Formula  Case  Functional  Remark  Shear domain wall energy (Frenkel-Kontorova model) [eV/nm]  Energy per unit length of a tensile strain soliton (FK model) [eV/nm]  Tensile domain wall thickness in the FK model [nm]
parallel MoSe2 bilayer whose stacking order changes from AbA BcB to AbA CaC as one layer slides over the other  at -1% biaxial strain, sites lettered from the bottom, anions in capitals  optB86b-vdW  not checked against measurements; sensitive to the choice of valence shells  0.923  1.470  6.32
parallel MoS2 bilayer whose stacking order changes from AbA BcB to AbA CaC as one layer slides over the other  at +2% biaxial strain, sites lettered from the bottom, anions in capitals  optB86b-vdW  not checked against measurements; sensitive to the choice of valence shells  0.907  1.472  5.91
antiparallel bilayer ZrSe2 sliding from AbC AcB to AbC BaC stacking  at -4% biaxial strain, sites lettered from the bottom, anions in capitals  LDA  not checked against measurements; rough, as the gap is nearly or fully closed  0.506  0.777  5.66
a parallel bilayer of WSe2 sliding from AbA BcB to AbA CaC stacking  under a vertical pressure of 1 GPa, sites lettered from the bottom, anions in capitals  LDA  not checked against measurements  1.255  1.954  5.06
a bilayer of α-In2Se3 (fourfold side down) on α-In2Se3 (fourfold side up) sliding from AcBbA BcCaB to AcBbA CaAbC stacking  at +1% biaxial strain, sites lettered from the bottom, anions in capitals  rev-vdW-DF2  not checked against measurements; a layer's own planes slip at some shifts, so it may keep its form only by symmetry; sensitive to the choice of valence shells  0.651  1.167  6.00
antiparallel bilayer SnS2 sliding from AbC AcB to AbC BaC stacking  under a vertical pressure of 2 GPa, sites lettered from the bottom, anions in capitals  rev-vdW-DF2  not checked against measurements; sensitive to the choice of valence shells  1.071  1.734  3.88
antiparallel bilayer HfSe2 sliding from AbC AcB to AbC BaC stacking  under a vertical pressure of 4 GPa, sites lettered from the bottom, anions in capitals  optB86b-vdW  not checked against measurements; sensitive to the choice of valence shells  1.076  1.686  4.16